crystal  system  method  remark  average O 1s XPS binding-energy shift (initial-state approximation, referenced to the same atoms without the defect) [eV]
amorphous In-Ga-Zn-O (In:Ga:Zn = 3:2:1)  15 O atoms (those within 4 Å of the defect) at an O vacancy (charge +2; the missing O was bonded to 1 In and 2 Ga; nearest metals In at 1.9 Å, Ga at 2.2 Å, Ga at 2.7 Å, Ga at 3.4 Å and Ga at 3.5 Å)  DFT-r2SCAN  not checked against measurements; a learned potential made the glass; includes a lasting rearrangement of the glass; without the cell's charged background, about 0.2 eV higher per unit of positive charge  0.00
amorphous InGaZnO4 (cooled at 270 K/ps)  15 O atoms (those within 4 Å of the defect) at an O vacancy holding one H (charge -1; as H on metal; the missing O was bonded to 1 In, 1 Ga and 2 Zn; nearest metals Ga at 1.7 Å, Zn at 1.9 Å, In at 2.1 Å, Zn at 2.2 Å and Zn at 3.4 Å)  DFT-r2SCAN  not checked against measurements; a learned potential made the glass; metals trap two of the electrons, and in HSE06 such forms are almost never as stable as charge +1; without the cell's charged background, about 0.2 eV higher per unit of positive charge  -0.09